Computed values

At the vdW-DF2 level, HfS<sub>2</sub> (space group P6<sub>3</sub>/mmc) shows a total energy relative to the octahedrally coordinated 1T polytype of 237.3 meV/atom.